Simulation summary

We ran WC on MgHg<sub>2</sub>S<sub>3</sub> (Cc) (+3.6% axial strain along [010] at fixed cross-section) and found that its calculated energy gap is 0.6 eV.